Q: What does DFT (PBEsol) give for wurtzite GaN with Zn on 8.33% of the cation sites and Ti on 8.33% of the cation sites ((0001) film at +2% biaxial strain, one quasi-random Ga40Zn4Ti4N48 cell, single domain) (remark: not checked against measurements)?
A: The piezoelectric coefficient e$_{33}$ is 1.21 C/m², the piezoelectric coefficient e$_{31}$ is -0.21 C/m², the piezoelectric coefficient e$_{15}$ is -0.14 C/m² and the clamped-film piezoelectric coefficient e$_{31}$,f is -0.59 C/m².

Q: What does RPBE + transition-state theory with r2SCAN vibrations give for a single scandium adatom on the scandium/silicon-terminated (010) face of CrB-structured ScSi (ideal cut, lowest-energy termination) (remark: the same calculation in r2SCAN missed its lab check on pure metals' adatoms; uses lower magnetic states in which it wasn't relaxed)?
A: The log10 of the defect diffusion coefficient in cm²/s at 300 °C perpendicular to [001] is -7.3, the log10(δD_s / cm³ s⁻¹) at 100 °C across [001], stoichiometric crystal is -51.9, the log10(δD_s / cm³ s⁻¹) at 300 °C across [001], stoichiometric crystal is -37.0 and the log10(δD_s / cm³ s⁻¹) at 400 °C across [001], stoichiometric crystal is -32.9.

Q: What does PBEsol ΔSCF on r2SCAN+rVV10 geometries give for an Al atom (in CH3Al; bonded to C, and to 3 O of the surface) of reacted AlMe3 (split into CH3Al (on O) and 2 × CH3 (on Al)) on bare α-Al2O3(0001) (coverage 0.73 per nm²) (remark: its lab check passed, but had no case like this; its calibration, in a metal, may not carry over; other products may be lower)?
A: The E$_{B}$(Al 2p3/2) (adsorbate-free surface E$_{vac}$ = 0, calibrated to one experimental line) is 78.74 eV.

Task: estimate the ωB97M-V//ωB97X-D3(BJ) result for the ligand-exchange pathway from RuF5 + Si2H6 to RuHF4 + SiH3SiH2F in the gas phase.
Answer: κ$_{Eckart}$ (highest TS, 100 °C) 1, κ$_{Eckart}$ (highest TS, 200 °C) 1, κ$_{Eckart}$ (highest TS, 300 °C) 1 and κ$_{Eckart}$ (highest TS, 400 °C) 1

Q: What does DFT (r2SCAN) give for a random zinc-blende GaAs0.25Sb0.75 alloy?
A: The average net Bader charge of Ga is 0.47 e, the average net Bader charge of As is -0.73 e and the average net Bader charge of Sb is -0.39 e.

Task: estimate the rev-vdW-DF2 result for O$_{3}$* on Ir(111) at an acac precoverage of 1.9 nm⁻² (1.61 nm² cell, acac: acetylacetonate) (remark: this method missed its lab check on clean surfaces; an adsorbed state may be short-lived; it may split as it lands).
Answer: surface binding energy of the adsorbate, E$_{b}$ (negative if bound) -2.86 eV

Task: estimate the HSE06 band edges on the r2SCAN+rVV10 line-up result for a ferroelectric Pca2_1 ZrO$_{2}$(001) film sandwiched between N-terminated MoN(0001) electrodes under short-circuit conditions (8 cation planes thick, NiAs-type MoN strained to fit the film, abrupt single-domain model, polarization counted from cubic fluorite) (remark: this method missed its lab check; the electrode is strained by up to 7.6%; an electrode reconstructed).
Answer: electron SBH at the interface on the tail side of the polarization vector 2.09 eV, electron barrier height for polarization directed toward the interface 3.59 eV, depth of the valence-band maximum below the electrode Fermi level (P away from the interface) 3.47 eV and hole barrier Φ$_{h}$ at the interface with positive bound polarization charge 1.97 eV

Task: estimate the PBE0-D3(BJ)//ωB97X-D3(BJ) result for the gas-phase dissociative ionization e⁻ + Si(vinyl)Cl2 → Si(vinyl)Cl + Cl⁺ + 2 e⁻ (remark: not checked against measurements).
Answer: thermochemical threshold E$_{th}$(0 K) 16.37 eV